## a free-standing (110) film of 8 cation layers cut from polar orthorhombic (Pca21) HfO2, polar axis c, with 3 × (O added as a peroxide) on each face per 36 Å² cell
one-shot HSE06 on r2SCAN+rVV10 orbitals and geometries results
remark: not checked against measurements
surface energy σ (mean of both faces, relative to the crystal and free O2 at 0 K): 2.46 J m⁻²
energy with respect to the bulk monoclinic (P21/c) phase and isolated O₂ at 0 K: 770.9 meV per cation
ΔE_bulk of the parent phase relative to the m-phase (P21/c): 71.9 meV per cation
oxygen adsorption energy E_ads per adatom in the peroxo configuration, with respect to the clean film and O₂ (exothermic if negative): 0.595 eV
shift in bulk-based ionization potential from the bare-slab value (averaged over both surfaces): 2.25 eV

## isolated slab with 6 metal-atom layers built from bulk P42/nmc ZrO₂ in the (001) orientation, reference cell for hkl: 3.6 × 3.6 × 5.2 Å, O → NH substitutions per face: 1 per 26 Å²
one-shot HSE06 on r2SCAN+rVV10 orbitals and geometries results
remark: not checked against measurements
surface energy σ (mean of both faces, relative to the crystal and free NH3 and H2O at 0 K): 1.92 J m⁻²
energy with respect to the bulk monoclinic (P21/c) phase and isolated NH₃ and H₂O molecules at 0 K: 612.0 meV per cation
ΔE_bulk of the parent phase relative to the m-phase (P21/c): 96.6 meV per cation
ΔE per O → NH substitution vs. the bare slab (NH₃ in, H₂O out, negative if favorable): 1.045 eV

## isolated slab with 6 metal-atom layers built from bulk P42/nmc Hf₀.₅Zr₀.₅O₂ in the (110) orientation, indexed on a 3.6 × 3.6 × 5.2 Å cell, Hf and Zr in alternate planes, 1×2 cell, bare, held to its symmetry
r2SCAN+rVV10 results
remark: not checked against measurements; keeps its phase only while its symmetry is held
surface energy σ (mean of both faces): 2.11 J m⁻²
energy difference E − E_m (m: bulk monoclinic P21/c phase): 669.3 meV per cation
E_rel with respect to the lowest minimum located for this film: 141 meV per cation
absolute electrostatic potential energy difference between the vacuum regions on either side of the slab: 0.00 eV